formula  case  method  outward z-displacement of Ti at time 7.14 fs [Å]  outward z-displacement of Ti at time 14.86 fs [Å]  outward z-displacement of Ti at time 22.29 fs [Å]  outward z-displacement of Ti at time 33.24 fs [Å]  outward z-displacement of Ti at time 46.69 fs [Å]  outward z-displacement of Ti at time 59.98 fs [Å]
O-modified TiN(100) (N → 2 O, 5.6 per nm²), initially bare  recoil ejection of Ti from the surface, kick along the outward normal to the Ti atom, which has 1 Ti-N and 4 Ti-O bonds to the surface and is outermost, 0.71 nm² cell at 0 K, one trajectory after a recoil of 14.67 eV  r2SCAN molecular dynamics  0.54  1.07  1.52  2.04  2.58  3.02